Computed values

crystal  space group  case  functional  calculated bandgap energy [eV]
W$_5$TaTi$_2$  C2/m, no. 12  +4.5% biaxial strain parallel to (001)  AM05  0.00